Computed values

Task: estimate the r²SCAN result for HfNZr in #156.
Answer: density of states within about 0.2 eV of the Fermi level 0.791 states/eV per atom, mean Fermi velocity 2.944 10⁵ m/s, Drude plasma energy (mean over directions) 3.974 eV, Drude plasma energy (in the basal plane) 3.890 eV, Drude plasma energy (along c) 4.137 eV and resistivity times mean free path, ρλ (mean over directions) 11.38 10⁻¹⁶ Ω m²

Q: What does HSE12s give for CoMo in #123?
A: The density of states within about 0.2 eV of the Fermi level is 0.401 states/eV per atom and the mean Fermi velocity is 8.372 10⁵ m/s.

Task: estimate the MS-B86bl result for WGa2 in Cmcm.
Answer: density of states within about 0.2 eV of the Fermi level 0.249 states/eV per atom

Q: What does LDA give for C40 Si₂V (uniaxial strain ∥ [11-20]: +1.2%)?
A: The density of states within about 0.2 eV of the Fermi level is 0.579 states/eV per atom, the energy relative to the unstrained cell is 2.001 meV/atom and the uniaxial stress, positive in tension is 4.438 GPa.

Q: What does LDA give for Ti3MoGe2 in P-3m1?
A: The density of states within about 0.2 eV of the Fermi level is 0.757 states/eV per atom.

Task: estimate the HSE06 result for Cu₂NiSr in #166.
Answer: density of states within about 0.2 eV of the Fermi level 0.345 states/eV per atom and mean Fermi velocity 6.731 10⁵ m/s

Q: What does r²SCAN+rVV10 give for Zr3S4Te2 in P-3m1 (+1% biaxial strain in the (0001) plane)?
A: The density of states within about 0.2 eV of the Fermi level is 0.180 states/eV per atom, the energy relative to the unstrained cell is 2.061 meV/atom and the mean in-plane stress, positive in tension is 1.228 GPa.

Task: estimate the r²SCAN result for ZnSi3 in P-6m2.
Answer: density of states within about 0.2 eV of the Fermi level 0.353 states/eV per atom, mean Fermi velocity 12.00 10⁵ m/s, Drude plasma energy (mean over directions) 12.31 eV, Drude plasma energy (in the basal plane) 12.90 eV, Drude plasma energy (along c) 11.04 eV and resistivity times mean free path, ρλ (mean over directions) 5.100 10⁻¹⁶ Ω m²

Task: estimate the r²SCAN result for Al₄As₃InN₂ in #119 (lattice fixed to that of GaAl₄N₂As₃).
Answer: density of states within about 0.2 eV of the Fermi level 0.098 states/eV per atom

Task: estimate the HISS result for Ba2AgCu in R3m.
Answer: density of states within about 0.2 eV of the Fermi level 0.603 states/eV per atom, mean Fermi velocity 4.409 10⁵ m/s, shear modulus (Hill average) 7.43 GPa, Young's modulus (Hill average) 19.27 GPa, elastic constant C11 35.67 GPa and elastic constant C12 13.84 GPa

Q: What does HSE06 give for NbIr in P4/mmm (+1.6% biaxial strain in the (110) plane)?
A: The density of states within about 0.2 eV of the Fermi level is 0.680 states/eV per atom, the mean Fermi velocity is 7.312 10⁵ m/s, the energy relative to the unstrained cell is 10.27 meV/atom and the mean in-plane stress, positive in tension is 5.939 GPa.

Task: estimate the LDA result for TiVW₂ in #216.
Answer: density of states within about 0.2 eV of the Fermi level 1.228 states/eV per atom and mean Fermi velocity 4.716 10⁵ m/s

Q: What does OFR2 give for Mn₂N in #194 (+2.4% (0001) biaxial strain)?
A: The density of states within about 0.2 eV of the Fermi level is 0.808 states/eV per atom, the energy relative to the unstrained cell is 16.44 meV/atom and the mean in-plane stress, positive in tension is 14.04 GPa.

Task: estimate the TM result for Cu2MoBr6 in R-3.
Answer: density of states within about 0.2 eV of the Fermi level 0.801 states/eV per atom, spin polarisation near the Fermi level 98.98 % and largest spin moment on one atom 2.263 μB

Task: estimate the PBEsol result for MgPtScZn in #216.
Answer: density of states within about 0.2 eV of the Fermi level 0.526 states/eV per atom, mean Fermi velocity 6.141 10⁵ m/s, shear modulus (Hill average) 42.33 GPa, Young's modulus (Hill average) 112.1 GPa, elastic constant C11 133.7 GPa and elastic constant C12 92.86 GPa

Q: What does LDA give for B₄NbTi in #191?
A: The density of states within about 0.2 eV of the Fermi level is 0.233 states/eV per atom.

Task: estimate the r²SCAN result for CoMoRuW in #25.
Answer: density of states within about 0.2 eV of the Fermi level 1.001 states/eV per atom, mean Fermi velocity 3.711 10⁵ m/s, Drude plasma energy (mean over directions) 5.947 eV and resistivity times mean free path, ρλ (mean over directions) 6.705 10⁻¹⁶ Ω m²

Task: estimate the HISS result for Co₃Mn₄Pt in #229.
Answer: density of states within about 0.2 eV of the Fermi level 0.625 states/eV per atom, spin polarisation near the Fermi level -55.79 % and largest spin moment on one atom 4.237 μB

Task: estimate the LDA result for Ca2IrPtN2 in Pmmm.
Answer: density of states within about 0.2 eV of the Fermi level 0.296 states/eV per atom

Task: estimate the WC result for NbP₂Y in #166.
Answer: density of states within about 0.2 eV of the Fermi level 0.392 states/eV per atom and mean Fermi velocity 4.304 10⁵ m/s

Q: What does HSE12 give for Sc₂Te₄Ti in #65 (lattice fixed to that of Sc₂HfTe₄)?
A: The density of states within about 0.2 eV of the Fermi level is 0.179 states/eV per atom, the spin polarisation near the Fermi level is 59.72 % and the largest spin moment on one atom is 1.462 μB.

Task: estimate the r²SCAN-L result for CdLaY in Cmcm.
Answer: density of states within about 0.2 eV of the Fermi level 0.951 states/eV per atom

Task: estimate the HISS result for D022-Al₃Mg.
Answer: density of states within about 0.2 eV of the Fermi level 0.308 states/eV per atom and mean Fermi velocity 14.27 10⁵ m/s

Task: estimate the r²SCAN+SOC result for RuTi₅ in #65.
Answer: density of states within about 0.2 eV of the Fermi level 1.113 states/eV per atom

Task: estimate the PBEsol result for Ag₃AuSc₂ in #99.
Answer: density of states within about 0.2 eV of the Fermi level 0.389 states/eV per atom, shear modulus (Hill average) 43.88 GPa, Young's modulus (Hill average) 116.5 GPa, elastic constant C11 135.0 GPa, elastic constant C12 110.5 GPa and elastic constant C13 80.79 GPa

Q: What does PBEsol give for Ge₂LaNi₂Ti in #164?
A: The density of states within about 0.2 eV of the Fermi level is 0.644 states/eV per atom, the shear modulus (Hill average) is 64.43 GPa, the Young's modulus (Hill average) is 164.8 GPa, the elastic constant C11 is 243.3 GPa, the elastic constant C12 is 95.27 GPa and the elastic constant C13 is 71.44 GPa.

Q: What does r²SCAN+SOC give for AuRhTi in #15 (lattice fixed to that of TiRhCu)?
A: The density of states within about 0.2 eV of the Fermi level is 0.407 states/eV per atom.

Q: What does r²SCAN give for Ni₆SnV in #123?
A: The density of states within about 0.2 eV of the Fermi level is 0.646 states/eV per atom.

Task: estimate the LDA result for Cu₂Rh in #139.
Answer: density of states within about 0.2 eV of the Fermi level 1.033 states/eV per atom, mean Fermi velocity 3.262 10⁵ m/s, Drude plasma energy (mean over directions) 6.037 eV, Drude plasma energy (in the basal plane) 6.726 eV, Drude plasma energy (along c) 4.341 eV and resistivity times mean free path, ρλ (mean over directions) 6.721 10⁻¹⁶ Ω m²

Q: What does PBEsol give for GaMg₂Pd₂ in #71?
A: The density of states within about 0.2 eV of the Fermi level is 0.356 states/eV per atom, the shear modulus (Hill average) is 34.80 GPa, the Young's modulus (Hill average) is 92.86 GPa, the Poisson's ratio (Hill average) is 0.334, the longitudinal speed of sound in a polycrystal is 4.671 km/s and the transverse speed of sound in a polycrystal is 2.331 km/s.

Q: What does PBEsol give for Pt₂ScZn in #139?
A: The density of states within about 0.2 eV of the Fermi level is 0.286 states/eV per atom, the mean Fermi velocity is 7.484 10⁵ m/s, the shear modulus (Hill average) is 70.63 GPa, the Young's modulus (Hill average) is 187.2 GPa, the elastic constant C11 is 231.9 GPa and the elastic constant C12 is 153.8 GPa.

Q: What does LDA give for AlB2-type Si₂Y (under +2.4% shear between [0001] and [1-100])?
A: The density of states within about 0.2 eV of the Fermi level is 0.582 states/eV per atom and the mean Fermi velocity is 6.982 10⁵ m/s.